First-principles data

crystal  symmetry  method  remark  theoretical bandgap energy [eV]
Cs₂ScTe₃  Cmcm, #63  HSE  -  0.0
CaGe₂F₆  C2/c, #15  HSE  -  5.4
ScPd6Zn5  Cmmm  r²SCAN  -  0.0
CoNi₂Ir₃  C2/m, #12  HSE  -  0.0
BaCoCr₂O₈  C2/m, #12  HSE  -  2.5
CaMgRh₄  F4̄3m, #216  HSE  -  0.0
Ba(BF4)2  R-3m  HSE  -  11.0
FrCmTe2  R-3m  HSE  -  2.0
IrTe6Cl3  R-3c  HSE  -  1.7
SrCu₂Se₂  P3̄m1, #164  HSE  -  1.7
LaCo₃Cr₄O₁₂  Im3̄, #204  r2SCAN+U  -  1.0
Rb2GeBr2Cl4  I4/mmm  HSE  -  2.5
Cs4Pa3NpS12  Im-3m  r2SCAN+rVV10  -  0.4
NbNiIrGa  I4̄m2, #119  r²SCAN  -  0.0
Ba₂SrMoO₆  C2/m, #12  HSE  -  3.5
Li₂V(AsO₄)(CO₃)  P2₁/m, #11  HSE  -  3.2
CaMnO2  Fd-3m  HSE  -  3.9
Ba₄GaIr₂O₁₀  Cmc2₁, #36  HSE  -  1.3
scheelite-type calcium wolframate  -  GW (G0W0@r2SCAN)  -  6.6
Rb₃Pm₂SmS₆  C2/m, #12  HSE  4f levels left out  3.1
C₈H₆FNO  P2₁, #4  HSE  -  4.0
C10H18MnN2O8  P21/c  HSE  -  4.0
C₇H₅KO₅S  P1̄, #2  r2SCAN+rVV10  -  3.9
KAc₂NbO₆  C2/m, #12  r²SCAN  -  4.2
FrV2Br6  C2/m  HSE  -  1.1
Mg₃₀NiNbO₃₂  P4/mmm, #123  HSE  -  1.9
RbSr₂CoO₄  Cmcm, #63  HSE  -  3.1
K₂ReOBr₅  I4mm, #107  HSE  -  2.2
K₅As₄  C2/m, #12  r2SCAN+rVV10  -  0.0
RbTaV₂O₈  Pnma, #62  HSE  -  4.3
AgGa₂Al₉  P4/mmm, #123  r²SCAN  -  0.0
KBiCd₂F₈  Pmmm, #47  r²SCAN  -  4.5